DFT (r2SCAN) gives the Si_Cu–S_Cu defect pair in Cu [No. 225] (supercell with 108 lattice sites) (remark: not checked against measurements; only an order of magnitude, with no vibrational entropy) a log10 of the equilibrium pairing constant (the pairs' concentration over the product of the lone atoms', all per host atom, in dilute solution at 100 °C) of 1.2 and a log10 of the equilibrium pairing constant (the pairs' concentration over the product of the lone atoms', all per host atom, in dilute solution at 400 °C) of 1.0.